GGA-PBEsol gives YCo2P2 (I4/mmm) (-2.4% biaxial strain in the (100) plane, other dimensions held) a DOS within ~0.2 eV of EF of 0.493 states/eV per atom, a spin polarization P close to the Fermi level of 2.76 %, a largest local magnetic moment (spin contribution) of 0.538 Bohr magnetons, an E(ε) − E(0) of 21.08 meV per atom and an avg. in-plane stress (+ = tension) of -11.25 GPa. GGA-PBEsol predicts that M'-GdTaO4 ((001) biaxial strain, ε = +2%) has a lowest Γ-point phonon frequency excluding acoustic modes (imaginary reported as negative) of 94.80 cm^-1. r2SCAN+SOC predicts that orthorhombic Ge4 Ti1 W1 (No. 22) has a DOS within ~0.2 eV of EF of 0.350 states/eV per atom. GGA-PBEsol gives trigonal Ge8 Si1 Sn3 (No. 156) (+2.25% shear deformation between [11-20] and [0001]) a lowest Γ-point phonon frequency excluding acoustic modes (imaginary reported as negative) of 31.49 cm^-1.